Simulation summary

With r²SCAN+rVV10, we obtain for melt-quenched amorphous Se₃₉Sb₃₅Ge₂₆ (remark: a learned potential made the glass; this method failed its lab check; its conductivities tend to be low) a Allen-Feldman thermal conductivity at 300 K of 0.161 W/(m K) and a thermal diffusivity at 300 K of 0.117 mm²/s. Calculations on melt-quenched amorphous B₀.₃₇N₀.₃₁H₀.₃₂ (density 2.618 g/cm³) with r²SCAN+rVV10 (remark: a learned potential made the glass; the glass is under strong stress; this method failed its lab check; its conductivities tend to be low) yield a Allen-Feldman thermal conductivity at 300 K of 1.67 W/(m K) and a thermal diffusivity at 300 K of 0.704 mm²/s. Calculations on melt-quenched amorphous Al₂O₃-La₂O₃-SiO₂ (17.1 mol% La₂O₃ and 9.5 mol% SiO₂, balance Al₂O₃) with r²SCAN+rVV10 (remark: a learned potential made the glass; this method failed its lab check; its conductivities tend to be low) yield a Allen-Feldman thermal conductivity at 300 K of 1.03 W/(m K) and a thermal diffusivity at 300 K of 0.458 mm²/s. With r²SCAN+rVV10, we obtain for melt-quenched amorphous S₅₀Sb₄₀Te₁₀ (remark: a learned potential made the glass; this method failed its lab check; its conductivities tend to be low) a Allen-Feldman thermal conductivity at 300 K of 0.199 W/(m K) and a thermal diffusivity at 300 K of 0.149 mm²/s. Calculations on melt-quenched amorphous SiO₁.₃₈N₀.₄₁ with r²SCAN+rVV10 (remark: a learned potential made the glass; the cells have voids; this method failed its lab check; its conductivities tend to be low) yield a Allen-Feldman thermal conductivity at 300 K of 1.00 W/(m K) and a thermal diffusivity at 300 K of 0.562 mm²/s. Calculations on melt-quenched amorphous Al₀.₅Y₀.₅O₀.₉₃N₀.₃₈ with r²SCAN+rVV10 (remark: a learned potential made the glass; this method failed its lab check; its conductivities tend to be low) yield a Allen-Feldman thermal conductivity at 300 K of 0.892 W/(m K) and a thermal diffusivity at 300 K of 0.400 mm²/s. With r²SCAN+rVV10, we obtain for melt-quenched amorphous Te₅₃Si₃₅In₁₂ (remark: a learned potential made the glass; this method failed its lab check; its conductivities tend to be low) a Allen-Feldman thermal conductivity at 300 K of 0.124 W/(m K) and a thermal diffusivity at 300 K of 0.108 mm²/s. Calculations on melt-quenched amorphous Hf₀.₅₉Zr₀.₄₁O₁.₂₉N₀.₄₈ with r²SCAN+rVV10 (remark: a learned potential made the glass; this method failed its lab check; its conductivities tend to be low) yield a Allen-Feldman thermal conductivity at 300 K of 0.862 W/(m K) and a thermal diffusivity at 300 K of 0.348 mm²/s. Calculations on melt-quenched amorphous ZnO-SiO₂-Ga₂O₃ (molar ratio 52.3:34.1:13.6) with r²SCAN+rVV10 (remark: a learned potential made the glass; this method failed its lab check; its conductivities tend to be low) yield a Allen-Feldman thermal conductivity at 300 K of 0.695 W/(m K) and a thermal diffusivity at 300 K of 0.298 mm²/s. With r²SCAN+rVV10, we obtain for melt-quenched amorphous Te₆₁Se₂₇Si₇Ge₅ (remark: a learned potential made the glass; this method failed its lab check; its conductivities tend to be low) a Allen-Feldman thermal conductivity at 300 K of 0.125 W/(m K) and a thermal diffusivity at 300 K of 0.109 mm²/s. Calculations on melt-quenched amorphous Ge₂₇.₂₇Sb₁₈.₁₈Te₅₄.₅₅ with r²SCAN+rVV10 (remark: a learned potential made the glass; this method failed its lab check; its conductivities tend to be low) yield a Allen-Feldman thermal conductivity at 300 K of 0.156 W/(m K) and a thermal diffusivity at 300 K of 0.127 mm²/s. Calculations on melt-quenched amorphous TiO₂-ZrO₂-La₂O₃ (molar ratio 54.9:35.2:9.9) with r²SCAN+rVV10 (remark: a learned potential made the glass; this method failed its lab check; its conductivities tend to be low) yield a Allen-Feldman thermal conductivity at 300 K of 0.978 W/(m K) and a thermal diffusivity at 300 K of 0.391 mm²/s. With r²SCAN+rVV10, we obtain for melt-quenched amorphous SiO₂-BaO-P₂O₅ (molar ratio 57.1:28.6:14.3) (remark: a learned potential made the glass; this method failed its lab check; its conductivities tend to be low) a Allen-Feldman thermal conductivity at 300 K of 0.503 W/(m K) and a thermal diffusivity at 300 K of 0.286 mm²/s. Calculations on glassy In2O3-SnO2-ZnO (molar ratio 69.1:14.1:16.7) with r²SCAN+rVV10 (remark: a learned potential made the glass; this method failed its lab check; its conductivities tend to be low) yield a Allen-Feldman thermal conductivity at 300 K of 0.804 W/(m K) and a thermal diffusivity at 300 K of 0.321 mm²/s. With r²SCAN+rVV10, we obtain for melt-quenched amorphous C₄₁Si₅₉ (density 2.348 g/cm³) (remark: a learned potential made the glass; this method failed its lab check; its conductivities tend to be low) a Allen-Feldman thermal conductivity at 300 K of 0.857 W/(m K) and a thermal diffusivity at 300 K of 0.481 mm²/s. Calculations on melt-quenched amorphous ZrO₂-SiO₂-HfO₂ (29 mol% SiO₂ and 8 mol% HfO₂, balance ZrO₂) with r²SCAN+rVV10 (remark: a learned potential made the glass; this method failed its lab check; its conductivities tend to be low) yield a Allen-Feldman thermal conductivity at 300 K of 0.867 W/(m K) and a thermal diffusivity at 300 K of 0.374 mm²/s. With r²SCAN+rVV10, we obtain for melt-quenched amorphous ZrO₂-TiO₂-BaO (molar ratio 50:40:10) (remark: a learned potential made the glass; this method failed its lab check; its conductivities tend to be low) a Allen-Feldman thermal conductivity at 300 K of 0.936 W/(m K) and a thermal diffusivity at 300 K of 0.387 mm²/s. With r²SCAN+rVV10, we obtain for amorphous Hf54Si24Al11Ti11 oxide (remark: a learned potential made the glass; this method failed its lab check; its conductivities tend to be low) a Allen-Feldman thermal conductivity at 300 K of 0.718 W/(m K) and a thermal diffusivity at 300 K of 0.310 mm²/s. With r²SCAN+rVV10, we obtain for melt-quenched amorphous Si₀.₈N₀.₂ (density 2.373 g/cm³) (remark: a learned potential made the glass; this method failed its lab check; its conductivities tend to be low) a Allen-Feldman thermal conductivity at 300 K of 0.767 W/(m K) and a thermal diffusivity at 300 K of 0.444 mm²/s. Calculations on melt-quenched amorphous TiO₂-Ta₂O₅-Nb₂O₅ (molar ratio 75:13.1:11.9) with r²SCAN+rVV10 (remark: a learned potential made the glass; this method failed its lab check; its conductivities tend to be low) yield a Allen-Feldman thermal conductivity at 300 K of 0.968 W/(m K) and a thermal diffusivity at 300 K of 0.390 mm²/s. Calculations on amorphous Si58Ca16Ti15Al11 oxide with r²SCAN+rVV10 (remark: a learned potential made the glass; this method failed its lab check; its conductivities tend to be low) yield a Allen-Feldman thermal conductivity at 300 K of 0.879 W/(m K) and a thermal diffusivity at 300 K of 0.446 mm²/s. With r²SCAN+rVV10, we obtain for melt-quenched amorphous Al₂O₃-MgO-SiO₂ (molar ratio 51.5:33.3:15.2) (remark: a learned potential made the glass; this method failed its lab check; its conductivities tend to be low) a Allen-Feldman thermal conductivity at 300 K of 1.42 W/(m K) and a thermal diffusivity at 300 K of 0.581 mm²/s. With r²SCAN+rVV10, we obtain for melt-quenched amorphous Si₀.₁₉C₀.₇H₀.₁₁ (density 2.460 g/cm³) (remark: a learned potential made the glass; this method failed its lab check; its conductivities tend to be low) a Allen-Feldman thermal conductivity at 300 K of 1.17 W/(m K) and a thermal diffusivity at 300 K of 0.610 mm²/s. Calculations on melt-quenched amorphous SiO₂-TiO₂-TeO₂ (34 mol% SiO₂ and 7 mol% TiO₂, balance TeO₂) with r²SCAN+rVV10 (remark: a learned potential made the glass; this method failed its lab check; its conductivities tend to be low) yield a Allen-Feldman thermal conductivity at 300 K of 0.565 W/(m K) and a thermal diffusivity at 300 K of 0.287 mm²/s. Calculations on melt-quenched amorphous ZrO₂-doped SiO₂ (9 mol% ZrO₂) with r²SCAN+rVV10 (remark: a learned potential made the glass; the cells have voids; this method failed its lab check; its conductivities tend to be low) yield a Allen-Feldman thermal conductivity at 300 K of 0.828 W/(m K) and a thermal diffusivity at 300 K of 0.495 mm²/s. Calculations on amorphous Hf63Si27Ta10 oxide with r²SCAN+rVV10 (remark: a learned potential made the glass; this method failed its lab check; its conductivities tend to be low) yield a Allen-Feldman thermal conductivity at 300 K of 0.655 W/(m K) and a thermal diffusivity at 300 K of 0.290 mm²/s. Calculations on melt-quenched amorphous Se₅₄As₂₃Sb₂₃ with r²SCAN+rVV10 (remark: a learned potential made the glass; this method failed its lab check; its conductivities tend to be low) yield a Allen-Feldman thermal conductivity at 300 K of 0.159 W/(m K) and a thermal diffusivity at 300 K of 0.118 mm²/s. With r²SCAN+rVV10, we obtain for amorphous Ge29Si24Sb16Te31 (remark: a learned potential made the glass; this method failed its lab check; its conductivities tend to be low) a Allen-Feldman thermal conductivity at 300 K of 0.165 W/(m K) and a thermal diffusivity at 300 K of 0.124 mm²/s. Calculations on melt-quenched amorphous Hf₀.₈Si₀.₂O₀.₈₄N₀.₇₇ with r²SCAN+rVV10 (remark: a learned potential made the glass; this method failed its lab check; its conductivities tend to be low) yield a Allen-Feldman thermal conductivity at 300 K of 0.739 W/(m K) and a thermal diffusivity at 300 K of 0.311 mm²/s. Calculations on melt-quenched amorphous Te₅₀S₃₃Ga₁₇ with r²SCAN+rVV10 (remark: a learned potential made the glass; the alloy has partly unmixed; this method failed its lab check; its conductivities tend to be low) yield a Allen-Feldman thermal conductivity at 300 K of 0.151 W/(m K) and a thermal diffusivity at 300 K of 0.117 mm²/s. Calculations on amorphous Ca40Al33Si27 oxide with r²SCAN+rVV10 (remark: a learned potential made the glass; this method failed its lab check; its conductivities tend to be low) yield a Allen-Feldman thermal conductivity at 300 K of 0.974 W/(m K) and a thermal diffusivity at 300 K of 0.451 mm²/s. With r²SCAN+rVV10, we obtain for melt-quenched amorphous Sn₀.₅₆Zn₀.₄₄O₁.₅₆ (remark: a learned potential made the glass; this method failed its lab check; its conductivities tend to be low) a Allen-Feldman thermal conductivity at 300 K of 0.825 W/(m K) and a thermal diffusivity at 300 K of 0.317 mm²/s.